Computed values

Calculations on C15 Laves phase Pd2Ba (Fd-3m) (biaxially strained by +0.8% in the (001) plane) with r²SCAN (remark: doubtful) yield a density of states within about 0.2 eV of the Fermi energy of 0.176 states/eV per atom.

Calculations on a 2D sheet of ZnSiSe3 with DFT-LDA yield a density of states within about 0.2 eV of the Fermi energy of 0.239 states/eV per atom.

With GGA-PBEsol, we obtain for a sheet of LaBr2 (+4% biaxial strain in its plane) a density of states within about 0.2 eV of the Fermi energy of 1.580 states/eV per atom.

Calculations on PbCa3 (Pm-3m) (biaxially strained by +2% in the (110) plane) with MS2 (remark: doubtful: the average over energy may be far from the value at the Fermi level itself, and can even change the other way) yield a density of states within about 0.2 eV of the Fermi energy of 0.385 states/eV per atom and a Fermi velocity averaged over the Fermi surface of 1.542 10⁵ m/s.

Calculations on GaBBi2 (P3m1) (biaxially strained by +0.8% in the (0001) plane) with r2SCAN+rVV10 yield a density of states within about 0.2 eV of the Fermi energy of 0.195 states/eV per atom.

With GGA-PBE, we obtain for PdMn3 (Pmm2) a density of states within about 0.2 eV of the Fermi energy of 1.249 states/eV per atom and a Fermi velocity averaged over the Fermi surface of 2.288 10⁵ m/s.

Calculations on a 2D sheet of PtZrSe3Te (isotropic in-plane strain of -2%) with GGA-PBEsol yield a density of states within about 0.2 eV of the Fermi energy of 0.296 states/eV per atom, a strain-induced change in total energy of 7.690 meV atom⁻¹ and a mean in-plane stress (σxx + σyy)/2 (negative in compression) of -1.524 N/m.

With DFT-LDA, we obtain for rock-salt ZrS (Fm-3m) (remark: doubtful) a density of states within about 0.2 eV of the Fermi energy of 0.649 states/eV per atom and a Fermi velocity averaged over the Fermi surface of 8.392 10⁵ m/s.